DFT results

Compound, Symmetry, System, Method, Result
beta-tungsten diphosphide, -, compare: structure, BEEF-vdW, formation energy in BEEF-vdW -0.347 eV per atom; spread of the formation energy over BEEF-vdW's ensemble 0.154 eV per atom; spread of the energy above the lower structure in its try's report 76 meV per atom; share of the ensemble in which it lies below the lower structure in its try's report 54 %
W3Si4, I4/mmm, compare: elements, BEEF-vdW, formation energy in BEEF-vdW -0.280 eV per atom; spread of the formation energy over BEEF-vdW's ensemble 0.235 eV per atom